Calculated properties

Compound	Symmetry	Case	Method	Remark	Result
orthorhombic CSe₂ (carbon diselenide)	Pbcn, No. 60	-	vdW-DF2	-	hole mass (harmonic mean over directions) 0.914 m_e
C6H8FNSe2	P41	-	rVV10	-	hole mass (harmonic mean over directions) 2.449 m_e; shear modulus (Hill average) 6.44 GPa; Young's modulus (Hill average) 16.96 GPa; elastic constant C11 21.59 GPa; elastic constant C12 15.74 GPa
Sc2GeS4	Fd-3m	-	mBJ	-	hole mass (harmonic mean over directions) 0.553 m_e
orthorhombic BrF₃PdTl₂	Amm2, No. 38	+6.75% shear strain between [001] and [100]	DFT-r2SCAN	doubtful	hole mass (harmonic mean over directions) 2.437 m_e